First-principles data

Calculations on Ge substituting for Al (5-fold site) in BaAl4 in I4/mmm (under +1.5% of biaxial strain in the (001) plane, 1 in 20) with DFT (PBE) yield an average DOS within approximately ±0.4 eV of the Fermi level of 0.314 states/eV per atom. Calculations on a neutral Ge interstitial in GeAs in I4mm (32-atom cell) with DFT (PBEsol) yield an average DOS within approximately ±0.4 eV of the Fermi level of 0.306 states/eV per atom.